CH3C(C)O on Ir(111); r²SCAN+rVV10//rev-vdW-DF2 (remark: the same calculation in rev-vdW-DF2 missed its lab check); formation energy (against CH4(g), H2O(g) and H2(g)) 3.14 eV
isolated slab with 8 metal-atom layers built from bulk Fm-3m ZrO2 in the (111) orientation, symmetry-restricted, without adsorbates; r²SCAN+rVV10 (remark: not checked against measurements; keeps its phase only while its symmetry is held); mean bond length in cation layer 1 (counted from the surface, mean of both faces) 2.198 Å; mean bond length in cation layer 2 (counted from the surface, mean of both faces) 2.195 Å; mean bond length in cation layer 3 (counted from the surface, mean of both faces) 2.200 Å; mean bond length in cation layer 4 (counted from the surface, mean of both faces) 2.200 Å
gaseous ZrCl3Br, name: bromotrichlorozirconium; ωB97X-D3(BJ); Hirshfeld charge on the Zr atom 0.60 e; Hirshfeld charge on each Cl atom -0.16 e; Hirshfeld charge on the Br atom -0.13 e
dication [Co(NH3)3(OH)(H2O)2]²⁺ in water, octahedral, S = 0; ωB97M-V/SMD//B3LYP-D4 with no outer waters; HOMO energy -10.339 eV; LUMO energy (may be a diffuse state) 0.081 eV; continuum solvation energy -931.1 kJ/mol; dipole moment (about the center of mass) 7.31 D
amorphous Si3N4 with surface densities of 4.3 NH2 and 4.3 NH per nm², reaction N-H* + MoO2Cl2 → N-MoO2Cl* + HCl at a full inhibitor layer of acetylacetone (enol) (bound by Hacac + NH2* → C5H7O2* + NH3; 3.4 per nm²), less one molecule per cell,, in-plane cell area 1.16 nm²; r²SCAN+rVV10 (remark: one patch of a glass that a learned potential made; the slab has a lower form); Bader charge of the reacting N atom at the transition state -1.63 e; Bader charge of the reacting H atom at the transition state 0.43 e; Bader charge of the reacting Mo atom at the transition state 2.54 e; Bader charge of the reacting Cl atom at the transition state -0.60 e
thermal-mode ALD of NbSi2, step 1 NbCl5, step 2 Si3H8, on the Si-terminated NbSi2(10-12) growth surface, doses: 10 Pa for 2 s then 100 Pa for 10 s, with 5 s purges; a mean-field microkinetic model on optB88-vdW//rev-vdW-DF2 (worse than guessing on published processes) (remark: this model missed its lab check; some by-products' volatility is assumed; saturation is unsure, as dense layers rebuild the surface; etching; that may be false, as this functional puts deposition too far uphill; the amount may depend on the film's assumed reach); net Nb growth per cycle (200 °C) -1.5 atoms/nm²; net Si growth per cycle (200 °C) -2.9 atoms/nm²; net Nb growth per cycle (300 °C) -5.0 atoms/nm²; net Si growth per cycle (300 °C) -10 atoms/nm²; net Nb growth per cycle (400 °C) -5.0 atoms/nm²; net Si growth per cycle (400 °C) -10 atoms/nm²
hydroxylated monoclinic HfO2(-111), with 2.3 terminal OH and 2.3 bridging OH per nm², reaction O-Hf(C5H5)(NMe2)2* + OH → O-Hf(C5H5)(NMe2)(OH)* + NMe2 (ligand's substitution by a radical; following O-H* + HfCp(NMe2)3 → O-Hf(C5H5)(NMe2)2* + HNMe2; the grafted Hf is bonded to two O of the surface), 1.31 nm² cell; r²SCAN+rVV10; zero-point correction to the reaction energy (from the separated reactants to the separated products) -0.02 eV
4-cation-layer rutile (P42/mnm) TiO2(110) slab in vacuum, 2×1 cell, with 1 × (O replaced by 2 F) on each face per 38 Å² cell; r²SCAN+rVV10 (remark: not checked against measurements; the k-mesh can miss a band edge); ionisation energy (mean of both faces) 8.31 eV; electron affinity (mean of both faces) 5.83 eV; calculated band gap (counting any surface states) 2.5 eV